| crystal | space group | case | functional | remark | result |
|---|---|---|---|---|---|
| C4Cl3CoO4Si | R3 | ε_[11-20] = +0.75%, uniaxial | r²SCAN+D3(BJ) | - | energy relative to the unstrained cell 0.022 meV/atom; uniaxial stress, positive in tension 0.041 GPa |
| TlSe-type InTe | - | biaxially strained by -1.6% in the (100) plane | r²SCAN+SOC | - | energy relative to the unstrained cell 2.650 meV/atom; mean in-plane stress, positive in tension -0.816 GPa |
| vacancy-ordered double perovskite Rb2SeBr6 | - | - | DFT (LDA) | - | calculated band gap 1.75 eV |
| LaTaO4 | I41/amd | - | EV93 | doubtful | hole mass (harmonic mean over directions) 1.761 m_e |
| BaPt4Ag | F-43m | - | hybrid DFT (HSE06) | - | volume 19.2 Å³/atom |
| C9H5N | P-1 | - | r²SCAN+D3(BJ) | doubtful | mean electron effective mass 2.10 m_e |
| YSc2GaN4 | P1 | P1 atomic arrangement with 54% mixed pairs | hybrid DFT (HSE06) | - | calculated band gap 1.63 eV |
| Zn2HfSiO6 | R3 | - | HSE06+BSE | - | refractive index at 589 nm with excitons 1.991 |
| Cu2HgSnS2Te2 | Fmm2 | - | MACE-MPA-0 (machine-learned potential) | - | bulk modulus 46 GPa |
| Ni5GaSi | P4/mmm | - | SevenNet-l3i5 (machine-learned potential) | - | elastic constant C44 74.50 GPa; Poisson's ratio (Hill average) 0.371; longitudinal speed of sound in a polycrystal 5.483 km/s; transverse speed of sound in a polycrystal 2.480 km/s; elastic Debye temperature 364.9 K |
| OsGa2 | Fddd | - | DFT (r2SCAN) | - | volume 14.1 Å³/atom |
| YAg | Cmcm | - | LDA (VWN) | - | density of states within about 0.2 eV of the Fermi level 0.923 states/eV per atom; mean Fermi velocity 3.112 10⁵ m/s |